HISS gives AuCsS (Cmcm) a calculated smallest direct gap of 3.268 eV.